First-principles data

| compound | space group | theory | formation energy per atom [eV/atom] |
|---|---|---|---|
| IrPtSi₂ | Pmc2₁, No. 26 | PBEsol | -0.79 |
| TiTa₂Ge₂ | P4/mbm, No. 127 | PBEsol | -0.49 |
| FeMoS₄Cl | P4/nmm, No. 129 | vdW-DF2 | -0.56 |
| Fr₂HfH₆ | P3̄m1, No. 164 | HSE06 | -0.12 |